Calculated properties

formula	system	theory	remark	result
amorphous mixed oxide of indium, gallium and zinc in the atomic proportions 1:1:2	Zn atom (bonded to 4 O; 3.71 Å from the defect) at an O vacancy holding one H (charge -1; as H on metal; the missing O was bonded to 1 In, 1 Ga and 2 Zn; nearest metals Zn at 2.0 Å, Ga at 2.0 Å, In at 2.1 Å, Zn at 2.3 Å and Zn at 3.4 Å)	HSE06 on r2SCAN geometries	such values missed their lab check; a learned potential made the glass; it may ionize in a larger cell; metals trap two of the electrons, and in HSE06 such forms are almost never as stable as charge +1	⁶⁷Zn quadrupolar coupling constant C_Q 18.5 MHz
InGaZnO$_4$ in the amorphous state	Zn atom (bonded to 4 O; to 3 O without the defect; 3.78 Å from the defect) at an O vacancy (charge +2; the missing O was bonded to 2 In and 2 Zn; nearest metals Zn at 2.2 Å, In at 2.3 Å, In at 2.4 Å, Zn at 2.5 Å and Zn at 3.4 Å)	HSE06 on r2SCAN geometries	such values missed their lab check; a learned potential made the glass	⁶⁷Zn quadrupolar coupling constant C_Q 23.6 MHz
amorphous ternary oxide containing gallium and zinc in a mole ratio of 1 to 1	Zn atom (bonded to 5 O at 1.94 to 2.33 Å), non-defective cell, melt-quench realization 2	DFT-r2SCAN	such values missed their lab check; a learned potential made the glass	⁶⁷Zn quadrupolar coupling constant C_Q 34.7 MHz; quadrupole asymmetry parameter η 0.54
amorphous mixed oxide of indium, gallium and zinc in the atomic proportions 3:1:2	Zn atom (bonded to 4 O at 1.91 to 1.99 Å), non-defective cell, melt-quench realization 2	LAK on r2SCAN geometries	such values missed their lab check; a learned potential made the glass	⁶⁷Zn quadrupolar coupling constant C_Q -19.6 MHz